Computed values

OH-terminated α-cristobalite SiO2(101) with 4.9 OH nm⁻² as single silanols, reaction O-Ge(OEt)3* + NH3 → O-Ge(NH2)(OEt)2* + EtOH (co-reactant's ligand exchange; following O-H* + Ge(OEt)4 → O-Ge(OEt)3* + EtOH; the grafted Ge is bonded to one O of the surface), lateral cell size 1.63 nm² by r2SCAN+rVV10 -> Δμz per cell (z outward, surface after the step minus surface before, any gaseous product removed) -0.08 e Å
hydroxylated monoclinic HfO2(-111) with 2.3 terminal OH and 2.3 bridging OH per nm², after 4.6 exchanges per nm² of OH for F, one impact of a neutral 25 eV Ar atom, normal incidence, aimed 0.1 Å from the highest Hf atom, on a line passing 1.88 Å from an F 0.6 Å above the top and 0.10 Å from an Hf 0.4 Å below the top, slab at 0 K by r2SCAN+rVV10 on r2SCAN geometries (remark: not checked against measurements; one trajectory, not a mean; too near zero to tell its sign) -> E_final − E_initial (relaxed slab + outgoing species at rest vs. untouched slab + free projectile) 0.03 eV
ScAl7N8 in Cm, Nb on Al's site, an ordered alloy, on the 2a site with 4 N neighbours at a mean 1.91 Å by DD-RSH-CAM -> distance between Nb and its nearest neighbor N in the -1 charge state 2.07 Å, niobium displacement from the lattice site in the -1 charge state 0.45 Å, distance between Nb and its nearest neighbor N in the -2 charge state 2.10 Å, niobium displacement from the lattice site in the -2 charge state 0.56 Å
AlP model cluster AlCl2(H2O)-PH2 at the first transition state of its aluminum–phosphorus bond cleavage by H3PO4 in aqueous medium, 3 further explicit waters, etchant at 1 mol/L, a path on which the metal first binds the new group; at this point: H transfer by B3LYP-D4/C-PCM -> length of the Al–P bond to the leaving group 2.442 Å, modulus of the imaginary frequency ωi 953 cm-1
luzonite Ga0.75Al0.25As in P-43m, Cu_Ga, ordered alloy by HSE06 (remark: may be too deep; less sure for a partly filled d or f shell; this method missed its lab check) -> (0/-) defect level above the top of the valence band 0.28 eV, (0/-) defect level below the bottom of the conduction band 1.39 eV, (-/2-) defect level above the top of the valence band 0.72 eV, (-/2-) defect level below the bottom of the conduction band 0.95 eV
aqueous cleavage of the Si-N bond of Si(OPO(OH)2)(OH)2-NHSiH3 (a cluster model of nitride in phosphoric acid) by H2PO4⁻, 1 M etchant, 3 more waters treated explicitly, associative channel by ωB97M-V/SMD//B3LYP-D4 (remark: this method missed its lab check; ωB97M-V's Si-N barriers are far below those from measured etch rates) -> activation free energy at 25 °C (largest rise from the reactants or any earlier minimum) 34.5 kJ/mol, log10 of the Eyring rate constant per bond (s⁻¹) at 25 °C and 1 M etchant 6.7
GaN in the flat-layer P6_3/mmc-type hexagonal structure (planarity imposed), with Li on 12.5% and Ti on 25% of cation sites, stress-free, Ga30Ti12Li6N48 SQS supercell, one configuration by r2SCAN+rVV10 -> effective coordination number of N 4.1, average first-shell bond length of N 1.981 Å
beta-gallia in C2/m, Hf_Ga–Li_Ga, charge 0, spin 1/2, on the Ga site with 6 O at a mean 2.00 Å and the Ga site with 6 O at a mean 2.00 Å, about C1 symmetry, nucleus: Ga with 4 O at 1.81 to 1.90 Å, 1.9 Å from the atom with the most spin by HSE06 (remark: the isotropic part lacks core polarization) -> principal value of A(⁶⁹Ga) closest to zero -80.9 MHz, gallium-69 hyperfine parameter along the principal axis of second-strongest coupling -86.3 MHz, ⁶⁹Ga A-tensor eigenvalue of largest magnitude -89.6 MHz
antipolar Pbca Hf0.5Zr0.5O2 (211) slab in vacuum (5 cation layers), 10.0 × 5.2 × 5.1 Å indexing cell, Hf,Zr alternating planes, laterally relaxed, areas of the bulk-cut cell, bare by r2SCAN+rVV10 (remark: not checked against measurements) -> layer-averaged bond length for cation layer 1 (layer 1 at the face with the higher vacuum level) 2.110 Å, layer-averaged bond length for cation layer 2 (layer 1 at the face with the higher vacuum level) 2.131 Å, layer-averaged bond length for cation layer 3 (layer 1 at the face with the higher vacuum level) 2.131 Å, layer-averaged bond length for cation layer 4 (layer 1 at the face with the higher vacuum level) 2.131 Å, layer-averaged bond length for cation layer 5 (layer 1 at the face with the higher vacuum level) 2.110 Å
gas-phase abstraction reaction between Sb(N(CH3)2)3 and CH3 producing Sb(CH3NCH2)(N(CH3)2)2 plus CH4 by transition-state theory with Eckart tunneling on PBE0-D3(BJ)//ωB97X-D3(BJ) -> log10 of the high-pressure-limit rate constant (cm³ molecule⁻¹ s⁻¹) at 100 °C -15.0, log10 of the high-pressure-limit rate constant (cm³ molecule⁻¹ s⁻¹) at 200 °C -14.6, log10 of the high-pressure-limit rate constant (cm³ molecule⁻¹ s⁻¹) at 300 °C -14.3, log10 of the high-pressure-limit rate constant (cm³ molecule⁻¹ s⁻¹) at 400 °C -14.1
gas-phase dissociative electron attachment e⁻ + AuMe(PMe3) → Au(PMe3)⁻ (as loosely held pieces) + CH3 by CCSD(T)//ωB97X-D3(BJ) (remark: not checked against measurements) -> thermochemical reaction threshold ΔE(0 K) 1.91 eV
the reaction SiH4* + F* → SiH3* + HF* on Ir(211) precovered with 12.8 F per nm², 1.09 nm² cell by rev-vdW-DF2 (remark: the layer rearranges into a higher form than its reference, and a lower one may exist) -> silicon-hydrogen distance in the activated complex (bond being broken) 2.01 Å, H···F distance in the TS geometry (bond making) 1.35 Å, transition-state imaginary-mode wavenumber with immobile slab atoms, sign dropped 865 cm-1, q_Bader(ads) at the TS 1.05 e, ΔZPE‡ (forward) -0.13 eV
outward diffusion of B at the W(110) surface, 1.8 B atoms/nm², from its most stable site up to 2.15 Å deep to that on the surface by BEEF-vdW + harmonic transition-state theory on rescaled rev-vdW-DF2 geometries and vibrations (remark: not checked against measurements; a lower route may have been missed) -> log₁₀[k(200 °C)/s⁻¹] -2.0, log₁₀[k(300 °C)/s⁻¹] 0.7, log₁₀[k(400 °C)/s⁻¹] 2.6
Si(001) with an overlayer of SiO2 (model 3), O atom (bonded to 2 Si at 1.62 to 1.64 Å with an angle of 140°; 4.1 Å from the defect's centre; 0.6 Å into the amorphous SiO2 from the interface) at a Si vacancy with added H (charge -1; 3.0 Å into the Si from the interface) in a stack by PBEsol ΔSCF on HSE06 geometries (remark: atoms' shifts narrowly missed their lab check; one small model of the interface; atoms move off their sites) -> O 1s chemical shift relative to the same atom in the absence of the defect -0.34 eV, O 1s core-level shift in the initial-state approximation, with respect to the same atom in the absence of the defect -0.32 eV, final-state contribution to the O 1s core-level shift relative to the same atom without the defect -0.02 eV
single interstitial La atom in a-NbN, inserted into the largest voids, then relaxed, average over sites by RPBE on r2SCAN geometries (remark: not checked against measurements; a learned potential made the glass; an estimate, as the glass settled further at some sites) -> dissolution energy relative to bulk La -0.11 eV
H2O adsorbed on Ru/Si-terminated CsCl-type RuSi(110) precovered with 14.4 Si per nm², 0.97 nm² cell by optB88-vdW//rev-vdW-DF2 (remark: the same calculation in rev-vdW-DF2 missed its lab check on clean surfaces; it binds differently on the clean surface) -> change in adsorption energy relative to the clean surface (positive = weaker binding) 0.20 eV
wurtzite GaN in P63mc, Fe on Ga's site next to interstitial F, charge -1, spin 5/2, about Cs symmetry, nucleus: Fe with 1 F at 1.95 Å and 4 N at 1.98 to 2.06 Å, part of the defect and with the most spin by HSE06 (remark: transition-metal guests' couplings missed their lab check; the orbital term is left out, and may be large) -> ⁵⁷Fe hyperfine principal value of smallest magnitude -17.1 MHz, ⁵⁷Fe principal HFCC (middle of the three by magnitude) -17.3 MHz, ⁵⁷Fe hyperfine A-tensor principal value (largest in magnitude) -17.3 MHz, core-electron contribution to the iron-57 contact hyperfine constant -28.0 MHz
Si-H bond cleavage in SiH-H on the edge of a 10-atom silicon cage cluster, H-capped as on a (100) surface, by aqueous NH2O⁻, 1 M etchant, 3 more waters treated explicitly, associative channel by ωB97M-V/C-PCM//B3LYP-D4 (remark: this method missed its lab check) -> Gibbs energy change ΔG for forming the prereaction complex from the separated reactants at 25 °C 36.5 kJ/mol, Gibbs free energy of the intermediate (adduct) relative to the separated reactants at 25 °C -2.9 kJ/mol, G_rel of the second TS (Si–H bond rupture with H transfer, 25 °C, zero at the isolated reactants) 65.8 kJ/mol, Gibbs energy ΔG of the post-reactive complex relative to the reactants at infinite separation (25 °C) -64.9 kJ/mol
bare α-Al2O3(1-102), ordered monolayer of the carboxylic acid C9H18O2 (R-COOH → RCOO* + H*, R = octyl, H* on a surface anion), 4.11 molecules per nm², 1 per cell by r2SCAN+rVV10 on rev-vdW-DF2 geometries (remark: not checked against measurements) -> average reaction energy per adsorbate (uncoated surface and gas as reference, negative = favourable) -3.83 eV
rearranged form of bare β-Si3N4(0001), one impact of a neutral 25 eV Ar atom, incident along the normal, aimed at a point 0.1 Å from the highest atom, which is N, on a line that passes 0.10 Å from N at the top and 1.47 Å from Si 0.6 Å below the top, slab at 0 K, at the moment of the greatest force on the projectile by r2SCAN+rVV10 on r2SCAN geometries (remark: not checked against measurements; one trajectory, not a mean) -> potential energy V (zero for the slab at rest with the projectile far away) 9.75 eV
amorphous oxide of In and Ga in the atomic ratio 3:1, In atom (bonded to 5 O; to 6 O without the defect; 2.57 Å from the defect) at an O vacancy holding one H (charge +1; as H on metal; the missing O was bonded to 4 In; nearest metals In at 2.0 Å, In at 2.2 Å, In at 2.4 Å, In at 2.6 Å and In at 3.3 Å) by LAK on r2SCAN geometries (remark: such values missed their lab check, which had only other elements; a learned potential made the glass) -> quadrupole coupling constant C_Q of ¹¹⁵In -161 MHz
isolated slab with 6 metal-atom layers built from bulk P21/c HfO2 in the (001) orientation, 2×1, bare, 2 Sc for Hf and 1 O vacancy per cell (53 Å²), dopants in the cation layer just beneath the outermost one by one-shot HSE06 on r2SCAN+rVV10 orbitals and geometries (remark: not checked against measurements; the k-mesh can miss a band edge) -> ionization energy of the surface near the dopants 7.75 eV, ionisation energy of the far face 8.17 eV, depth of the conduction band minimum below the vacuum level of the face near the dopants 2.89 eV, electron affinity (E_vac − EC), far face 3.31 eV, calculated Eg (counting any surface states) 4.86 eV
gas-phase protolysis TaCp(CO)4 + N2H4 → Ta(NH2NH)(CO)4 + CpH by ωB97X-D3(BJ) -> Ta–C bond distance (reacting bond, first reactant) 2.39 Å, Mayer bond order of the first reactant's reacting tantalum–carbon bond 1.89, Ta partial charge in the first reactant (Hirshfeld scheme) 0.17 e, separation between the H and N atoms of the second reactant's reacting bond 1.02 Å, MBO of the reacting H–N bond in reactant 2 0.99
interstitial Si near the interface of Si4O5N2 on Si(001), 4.4 Å into the amorphous Si4O5N2 from interface 1, bonded to 1 N + 1 O at charge +2, bonded to 1 H + 1 N + 1 O + 1 Si at charge 0 by r²SCAN (remark: one site in one model; the defect moves or rebonds away from this site; the same calculation in HSE06 missed its lab check) -> effective Hubbard correlation energy U of the defect at charge +1 -1.49 eV
5-layer MoSe2 stack with AbA CaC AbA BcB CaC stacking, stacking listed bottom to top, anions in uppercase by HSE06-D3(BJ) on r2SCAN+rVV10 geometries (remark: not checked against measurements) -> electrostatic potential of the top vacuum region relative to the bottom one -96.4 mV, vertical electric polarisation P_2D (upwards taken as positive) -0.854 pC/m
gaseous Sn(dmae)2, name: bis(2-dimethylaminoethoxo)tin by binary-encounter-Bethe (BEB) theory on G0W0 levels//ωB97X-D3(BJ) (remark: not checked against measurements) -> electron energy at the peak of the ionisation cross section 74 eV
hydroxylated monoclinic ZrO2(001), with 7.5 bridging OH per nm², after replacing 7.5 OH per nm² by Cl, reaction OH(surface) + 1/2 Cl2(g) → Cl(surface) + 1/2 O2(g) + 1/2 H2(g), 1.07 nm² cell by rev-vdW-DF2//r2SCAN+rVV10 (remark: not checked against measurements) -> mean energy of reaction for building up this coverage from zero 1.64 eV
surface step Al(CH3)2Cl2* + NiCl* → Al(CH3)Cl2* + Ni(CH3)Cl* on the aluminum-terminated (10-11) face of Ni2Al3 by optB88-vdW//rev-vdW-DF2 (remark: the same calculation in rev-vdW-DF2 missed its lab check; the saddle is only one stage's, and another may be higher; DFT didn't follow the whole path) -> transition-state energy relative to the separately adsorbed reactants 0.33 eV
gaseous WO2(NEt2)2, name: bis(diethylamido)dioxotungsten by r2SCAN-D4//ωB97X-D3(BJ) (remark: not checked against measurements) -> vertical ionization potential 7.68 eV, first adiabatic ionization energy 7.57 eV, adiabatic electron affinity 0.39 eV, vertical detachment energy of the anion 1.36 eV
amorphous In-Ga-Zn oxide (In:Ga:Zn = 2:3:1), O atom (neighbours Ga at 1.89 Å (which has 5 O), Zn at 1.99 Å (5 O), In at 2.07 Å (3 O); 2.92 Å from the defect) at an O vacancy holding one H (charge 0; as H on metal; the missing O was bonded to 1 In and 2 Ga; nearest metals Ga at 1.8 Å, Ga at 2.0 Å, In at 2.5 Å, In at 2.6 Å and Ga at 3.5 Å) by HSE06 on r2SCAN geometries (remark: a learned potential made the glass; it may ionize in a larger cell; this form is never the stable one in HSE06) -> s-orbital spin population in the atom's PAW sphere 0.008 electrons, on-site p spin magnetisation within the PAW radius 0.035 electrons
entrance-channel complex of the gas-phase Zn(C2H5)(OH) + H2O → Zn(OH)2 + C2H6 protolysis, spin-zero state by ωB97X-D3(BJ) -> separation of the hydrogen and carbon atoms between which the reaction forms a bond 4.01 Å, H-C MBO (bond formed on reaction) 0.00
elemental silicon (Si), C_Si–F_i, spin magnetic moments of 0 and 1 μB in charge states +1 and 0, respectively by HISS (remark: one charge is never the lowest (negative U)) -> mass-weighted atomic displacement between the relaxed +1 and 0 charge states 1.40 amu^½ Å, maximum atomic displacement between charge states +1 and 0 0.19 Å